Computed values

Within PET-OMat-S (machine-learned potential), a (110)-oriented surface of Mn5FeCo4 (No. 123) (7.9 Å slab) is found to have a surface energy of 2.36 J/m2. Within DFT-r2SCAN, a (001)-oriented surface of pentamagnesium digallide (Mg5Ga2) (No. 15) (9.1 Å slab) (remark: doubtful: it includes the strain energy of another functional's geometry) is found to have a surface energy of 0.76 J/m2. Within MACE-MPA-0 (machine-learned potential), a (010)-oriented surface of ScCoTiSi2 (No. 12) (3.9 Å slab) is found to have a surface energy of 1.95 J/m2. A (10-10)-oriented surface of ZrNi3Zn2 (No. 164) (7.2 Å slab) was studied in DFT-PBEsol, where its surface energy equals 1.89 J/m2. Within DFT-r2SCAN, a (010)-oriented surface of ordered Hg0.4Zn0.6Se0.8Te0.2 (No. 160) (6.3 Å slab) is found to have a surface energy of 0.28 J/m2. Within non-SCC DFTB (tight binding), a (001)-oriented surface of SiN2 (No. 205) (8.9 Å slab) is found to have a surface energy of -1.06 J/m2. A (001)-oriented surface of YNi4P2 (No. 136) (3.6 Å slab) was studied in DFT-PBEsol, where its surface energy equals 1.98 J/m2. Within DFT-r2SCAN, the (010) surface of Zr2VN3 (Immm) (8.9 Å film) (remark: doubtful: it includes the strain energy of another functional's geometry) is found to have a surface energy of 1.56 J/m2. Within r2SCAN+rVV10, a (010)-oriented surface of double perovskite Ca2FeOsO6 (11.0 Å slab) (remark: doubtful: it includes the strain energy of another functional's geometry) is found to have a surface energy of 1.65 J/m2. A (010)-oriented surface of MgZn6Ga2 (No. 71) (14.9 Å slab) was studied in r2SCAN+D3(BJ), where its surface energy equals 1.19 J/m2. Within r2SCAN+D3(BJ)-ATM, a (100)-oriented surface of NbPd8 (No. 139) (16.5 Å slab) (remark: doubtful: it includes the strain energy of another functional's geometry) is found to have a surface energy of 2.21 J/m2. Within DFT-r2SCAN, a (110)-oriented surface of Mn2Fe3Co2 (No. 12) (7.6 Å slab) is found to have a surface energy of 2.41 J/m2. Within PET-OMat-S (machine-learned potential), a (100)-oriented surface of IrIn5 (No. 140) (10.6 Å slab) is found to have a surface energy of 0.49 J/m2. A (101)-oriented surface of LaNi4Ge2 (No. 140) (5.2 Å slab) was studied in DFT-PBEsol, where its surface energy equals 1.44 J/m2. Within r2SCAN+SOC, a (11-20)-oriented surface of SrAu2Cu (No. 166) (11.1 Å slab) (remark: doubtful: it includes the strain energy of another functional's geometry) is found to have a surface energy of 0.91 J/m2. Within HSE12s+SOC, a (110)-oriented surface of WIr2Al (No. 123) (8.0 Å slab) (remark: doubtful: it includes the strain energy of another functional's geometry) is found to have a surface energy of 3.21 J/m2. A (10-10)-oriented surface of In2AlAs3 (No. 164) (16.9 Å slab) was studied in DFT-r2SCAN (remark: doubtful: it includes the strain energy of another functional's geometry), where its surface energy equals 0.61 J/m2. A (110)-oriented surface of Ta5Nb4Ru (No. 123) (9.1 Å slab) was studied in r2SCAN+SOC (remark: doubtful: it includes the strain energy of another functional's geometry), where its surface energy equals 2.46 J/m2. Within DFT-r2SCAN, a (010)-oriented surface of LuH2O2Cl (No. 11) (6.9 Å slab) is found to have a surface energy of 0.60 J/m2. Within CHGNet 0.3.0 (machine-learned potential), a (11-20)-oriented surface of AgMnSe2 (No. 164) (5.6 Å slab) is found to have a surface energy of 0.18 J/m2. Within DFT (LDA), a (110)-oriented surface of Y2Ni3 (No. 64) (4.4 Å slab) (remark: doubtful: it includes the strain energy of another functional's geometry) is found to have a surface energy of 1.81 J/m2. Within SevenNet-0 (machine-learned potential), a (100)-oriented surface of BaFeRhP2 (No. 119) (7.7 Å slab) is found to have a surface energy of 0.75 J/m2. Within OFR2, a (101)-oriented surface of MgLa2Co2 (No. 127) (8.7 Å slab) (remark: doubtful: it includes the strain energy of another functional's geometry) is found to have a surface energy of 0.70 J/m2. The (010) surface of Mg2ZnO3 (Ama2) (7.9 Å film) was studied in rigid-ion Morse (force field), where its surface energy equals 0.84 J/m2. Within GAM, a (110)-oriented surface of AgCu2Al (No. 99) (6.5 Å slab) (remark: doubtful: it includes the strain energy of another functional's geometry) is found to have a surface energy of 1.26 J/m2. A (010)-oriented surface of TiPtGe2 (No. 26) (19.3 Å slab) was studied in rev-vdW-DF2 (remark: doubtful: it includes the strain energy of another functional's geometry), where its surface energy equals 1.54 J/m2. A (110)-oriented surface of La2PdAs (No. 63) (8.1 Å slab) was studied in MACE-MPA-0 (machine-learned potential), where its surface energy equals 0.96 J/m2. Within SevenNet-0 (machine-learned potential), a (010)-oriented surface of Ca2GaSi (No. 38) (4.4 Å slab) is found to have a surface energy of 0.65 J/m2. A (10-11)-oriented surface of Cu2Sb3 (No. 167) (8.4 Å slab) was studied in DFT-PBEsol, where its surface energy equals 0.67 J/m2. Within WC, a (100)-oriented surface of InAu5Sb2 (No. 11) (9.7 Å slab) (remark: doubtful: it includes the strain energy of another functional's geometry) is found to have a surface energy of 0.74 J/m2. A (110)-oriented surface of TiAuZn2 (No. 216) (8.8 Å slab) was studied in DFT (LDA) (remark: doubtful: it includes the strain energy of another functional's geometry), where its surface energy equals 1.57 J/m2. The (11-20) surface of Ti2In2N (R-3m) (7.8 Å film) was studied in AM05 (remark: doubtful: it includes the strain energy of another functional's geometry), where its surface energy equals 1.49 J/m2.